an isolated pair of neutral Na and Rb atoms, lowest electronic state found by scalar-relativistic r2SCAN → ε_HOMO(R = 1.8 Å) -3.14 eV, ε_HOMO(R = 2 Å) -3.09 eV, ε_HOMO(R = 2.2 Å) -3.05 eV, ε_HOMO(R = 2.4 Å) -3.00 eV, ε_HOMO(R = 2.6 Å) -2.95 eV, ε_HOMO(R = 2.8 Å) -2.89 eV
isolated system of one neutral argon atom and one neutral palladium atom, lowest electronic state found by scalar-relativistic r2SCAN → ε_HOMO(R = 1.2 Å) -6.40 eV, ε_HOMO(R = 1.3 Å) -6.23 eV, ε_HOMO(R = 1.4 Å) -6.11 eV, ε_HOMO(R = 1.5 Å) -5.93 eV, ε_HOMO(R = 1.6 Å) -5.64 eV, ε_HOMO(R = 1.8 Å) -5.10 eV